crystal	space group	system	method	remark	result
HfO2	Pca21	N on O's site next to interstitial H, charge -1, spin 1/2, on the O site with 3 Hf at a mean 2.10 Å, about C1 symmetry, nucleus: O with 1 H at 2.00 Å and 4 Hf at 2.12 to 2.24 Å, 2.21 Å from the atom with the most spin	r2SCAN on HSE06 geometries	this charge is never the stable one; the electron may be partly the host's own	net spin on the atom (in its Voronoi cell) 0.082 electrons
3C-SiC	F-43m	C on Si's site next to O on C's site, 3C polytype, charge +1, spin 1/2, about C3v symmetry, nucleus: Si with 4 C at 1.87 to 1.94 Å, 3.05 Å from the atom with the most spin, mean of 6 alike	HSE	-	net spin on the atom (in its Voronoi cell) 0.019 electrons; net s spin on the atom (in its PAW sphere) 0.002 electrons; net p spin on the atom (in its PAW sphere) 0.006 electrons; net d spin on the atom (in its PAW sphere) 0.002 electrons